[rev-vdW-DF2//r2SCAN+rVV10] amorphous TiO2 with 4.1×10¹⁴ OH/cm², reaction OH* + EtOH → OEt* + H2O (EtOH = ethanol), 1.46 nm² supercell (remark: not checked against measurements; one patch of a glass that a learned potential made): reaction energy (from the separated reactants to the adsorbed products) = -0.66 eV, reaction energy (from the separated reactants to the separated products) = -0.02 eV, desorption energy of the gaseous product = 0.64 eV
[LAK on r2SCAN geometries] InGaZnO4 in a low-density amorphous state at 5.53 g/cm³, O atom (bonded to 1 In, 1 Ga and 1 Zn; 2.55 Å from the defect) at an O vacancy holding two H (charge 0; as two H on metals; the missing O was bonded to 2 In and 2 Zn; nearest metals In at 2.0 Å, Zn at 2.2 Å, In at 2.3 Å, Zn at 2.5 Å and Zn at 3.5 Å) (remark: such values missed their lab check; a learned potential made the glass): quadrupole coupling C_Q of ¹⁷O = 4.80 MHz
[ωB97M-V//r2SCAN+rVV10] amorphous HfO2 with 6.7×10¹⁴ OH/cm², reaction [C2H5S]* + Hf(NMe2)4 → NMe2* + [C2H5S]Hf(NMe2)3 (Hf(NMe2)4 = tetrakis(dimethylamido)hafnium) at a full inhibitor layer of ethanethiol (bound by EtSH + OH* → C2H5S* + H2O; 3.3 per nm²), less one molecule per cell,, 1.19 nm² supercell (remark: not checked against measurements; an unconfirmed saddle; one patch of a glass that a learned potential made): transition-state energy (relative to the separated reactants) = -0.74 eV, activation barrier (from the adsorbed state) = 0.60 eV
[PBEsol on r2SCAN+rVV10 geometries] O in place of N at the 180° domain wall on (10-10) in wurtzite GaN, the zigzag inversion boundary IDB*, charge +1, one defect per 99 Å² of wall, wall moving held flat (remark: not checked against measurements): barrier for the same area of wall without the defect = 3.305 eV
[r2SCAN on HSE06 geometries] α-quartz O2Si (space group P3_221), Fe_Si center, charge +1, spin 3/2, about C2 symmetry, nucleus: Si with 4 O at 1.59 to 1.66 Å, 3.21 Å from the atom with the most spin, mean of 2 alike (remark: the isotropic part lacks core polarization): isotropic ²⁹Si hyperfine coupling a = -11.2 MHz, axial ²⁹Si hyperfine coupling b (A∥ = a + 2b) = -1.38 MHz
[PBEsol ΔSCF on r2SCAN+rVV10 geometries] bare Cu(111) surface, C atom (bonded to H and 2 C, and to Cu of the surface) of intact adsorbed hexafluoroacetylacetone (enol), adsorbate coverage of 1.14 per nm² (remark: its lab check passed, but had no case like this): core-level C 1s binding energy (from the Fermi level, calibrated to one measured line) = 284.30 eV
[r2SCAN] amorphous InGaZnO_x (In/Ga/Zn molar ratio 5/1/6), In atom (bonded to 6 O at 2.13 to 2.27 Å) (the higher in coupling of 2 such), defect-free quenched configuration #1 (remark: such values missed their lab check, which had only other elements; a learned potential made the glass): quadrupole coupling C_Q of ¹¹⁵In = 69 MHz, field-gradient asymmetry η = 0.44
[RPBE] cubic NZr, Mn_Zr center (remark: not checked against measurements): relaxation volume = -1.9 Å³, local moment on the solute = 4.0 μB, change in the total moment from the defect = 4.1 μB, slope of the formation energy with tensile biaxial strain in the (001) plane = 44 meV/%, slope of the formation energy with tensile strain under uniaxial stress along [100] = 18 meV/%
[HSE06 on r2SCAN geometries] amorphous InGaO_x (In/Ga = 1/5), O atom (bonded to 3 Ga; 2.93 Å from the defect) at an O vacancy (charge 0; the missing O was bonded to 1 In and 2 Ga; nearest metals In at 1.5 Å, Ga at 1.8 Å, Ga at 2.5 Å, Ga at 3.4 Å and Ga at 3.7 Å) (remark: such values missed their lab check; a learned potential made the glass): quadrupole coupling C_Q of ¹⁷O = 5.24 MHz
[r2SCAN+rVV10//rev-vdW-DF2] surface step Sc(CH3)Br2* + H* → ScBr2* + CH4* on the Al/Sc-terminated (111) face of Al3Sc (remark: the same calculation in rev-vdW-DF2 missed its lab check; the saddle is only one stage's, and another may be higher; DFT didn't follow the whole path): activation barrier from the separately adsorbed reactants = 0.89 eV
[PBEsol] polar Pca2₁ phase of Hf0.5Zr0.5O2 with 6.25 cat.% Ti, film orientation (001), biaxial strain +1%, alloy model: one Hf15Zr15Ti2O64 SQS, domain state: single, tensor axes: 1 = long axis, 3 = P direction from the fluorite reference (remark: not checked against measurements): elastic constant C11 = 259 GPa, elastic constant C22 = 355 GPa, elastic constant C33 = 347 GPa, elastic constant C23 = 104 GPa, elastic constant C13 = 66 GPa, elastic constant C12 = 82 GPa
[r2SCAN] amorphous In-Ga-Zn oxide (In:Ga:Zn = 1:1:4), In atom (neighbours O at 2.02, 2.12, 2.14, 2.17 and 2.26 Å; nearest metal Zn at 3.02 Å), defect-free, quenched sample 2 (remark: not checked against measurements; a learned potential made the glass): initial-state In 1s binding-energy shift (relative to its element's mean in the defect-free film) = -0.24 eV
[HSE06 on r2SCAN+rVV10 geometries] substrate-free Hf0.5Zr0.5O2 film with a thickness of 4 cation layers, cut parallel to the (100) plane of the polar Pca21 crystal, polarization along the c axis, alternating Hf/Zr layers, bare surfaces (remark: not checked against measurements; it may have no barrier to the lower form; only metastable; the k-mesh can miss a band edge): electron affinity (from the bulk band edge, polarization's positive face) = 2.91 eV, electron affinity (from the bulk band edge, polarization's negative face) = 2.95 eV
[ωB97M-V/C-PCM//B3LYP-D4 with no outer waters] [Bi(H2O)8]³⁺(aq) + CH2N5⁻(aq) ⇌ [Bi(CH3N5)(OH)(H2O)5]²⁺(aq) + 2 H2O, ligand, in any protonation state: 5-aminotetrazolate (remark: the same calculation in ωB97M-V/SMD missed its lab check): log10 of the binding constant at 25 °C = 16.7
[HSE06 on r2SCAN geometries] amorphous In-Zn oxide (In:Zn = 1:2), O atom (bonded to 3 In and 1 Zn; 4.00 Å from the defect) at interstitial H (charge -1; as a hydroxyl; nearest metals Zn at 2.5 Å, Zn at 2.5 Å, Zn at 2.6 Å, Zn at 2.6 Å and In at 2.7 Å) (remark: such values missed their lab check; a learned potential made the glass; it may ionize in a larger cell; metals trap two of the electrons, and in HSE06 such forms are almost never as stable as charge +1; the sign means little, as η is near 1): quadrupole coupling C_Q of ¹⁷O = -2.37 MHz
[optB88-vdW//rev-vdW-DF2] adlayer of CuCp on Al-terminated θ-CuAl2(001), surface cell area 1.83 nm² (remark: not checked against measurements; lies above a mixture of thinner and denser layers in rev-vdW-DF2): mean formation energy per adsorbate (1.1 per nm², against Cu(s), CH4(g) and H2(g)) = 5.25 eV, mean formation energy per adsorbate (2.2 per nm², against Cu(s), CH4(g) and H2(g)) = 5.26 eV
[LAK] Ni3Sn-type Mg0.75Cd0.25, cell and coordinates from the r²SCAN meta-GGA: mean Fermi velocity = 10.7 ×10⁵ m/s
[transition-state theory on RPBE] single Cu adatom on Mn-substituted Co(0001) (Mn in 1/4 of the top layer) (remark: not checked against measurements; the added element's arrangement is assumed): rate per path of hopping in the easiest direction (25 °C) = 3.8e+06 s⁻¹, rate per path of hopping in the easiest direction (100 °C) = 5.3e+07 s⁻¹, rate per path of hopping in the easiest direction (250 °C) = 1.1e+09 s⁻¹, rate per path of hopping in the easiest direction (400 °C) = 5.6e+09 s⁻¹
[r2SCAN] diamond cubic Si (space group Fd-3m), interstitial Cd, net spin 1 μB at charge +1 and 0 μB at charge 0, in a metastable form at charge +1 (remark: one charge is never the lowest (negative U); one vibration describes it poorly; one charge would lose its carrier to a band; from an extrapolated curve; such values missed their lab check): Huang Rhys factor (charge +1, from the geometry of charge 0) = 22
[rev-vdW-DF2] tmm adsorbed on Mo(111), tmm: trimethylenemethane (remark: this method missed its lab check): formation energy (against CH4(g) and H2(g)) = 2.23 eV
[r2SCAN with spin–orbit coupling + Boltzmann transport] LiPd intermetallic (space group P-6m2) (remark: the same calculation in r2SCAN missed its lab check): phonon-limited resistivity at 673 K (along a) = 5.51 μΩ cm, phonon-limited resistivity at 673 K (along c) = 23.3 μΩ cm, phonon-limited resistivity at 673 K (averaged over directions) = 7.39 μΩ cm
[ωB97M-V//ωB97X-D3(BJ)] removal of one neutral hydrogen atom from gaseous NHCl⁻ to leave NCl⁻ (remark: not checked against measurements): dissociation energy at 0 K = 3.86 eV
[r2SCAN+rVV10] pristine Ru(0001), reaction HfCp(NMe2)3 → Hf(C5H5)(NMe2)2* + NMe2* (HfCp(NMe2)3 = (cyclopentadienyl)tris(dimethylamido)hafnium) at a full inhibitor layer of trimethoxy(propyl)silane (bound by Si(nPr)(OMe)3 → SiC6H15O3* + ½ H2; 1.9 per nm²), 1.57 nm² supercell (remark: the inhibitors move aside, over an unknown barrier): Bader charge of the reacting Ru atom at the transition state = 0.14 e, Bader charge of the reacting Hf atom at the transition state = 2.26 e, Bader charge of the reacting N atom at the transition state = -1.09 e
[HISS] near-interface V_O at the 4H-SiC(0001)/Al2O3 interface, 0.5 Å into the amorphous Al2O3 from interface 2, the C face, (000-1), of 4H-SiC against Al2O3, at a site bonded to 1 Al + 1 C, Fermi level at the VBM of 4H-SiC, against O2 molecules (remark: one site in one model; not converged with the cell's size; not checked against measurements): formation energy (charge -2) = 6.77 eV